Simulation summary

Formula & Symmetry & System & Theory & Seebeck coefficient (1e+18 cm⁻³ doping, 600 K) [μV K⁻¹] & Seebeck coefficient (1e+19 cm⁻³ doping, 600 K) [μV K⁻¹] & Seebeck coefficient (1e+20 cm⁻³ doping, 600 K) [μV K⁻¹] & Seebeck coefficient (1e+21 cm⁻³ doping, 600 K) [μV K⁻¹] \\
\hline
rhombohedral Mg$_3$Ga$_2$S$_6$ & R3, No. 146 & hole carriers & HSE06+SOC & 717 & 518 & 320 & 125 \\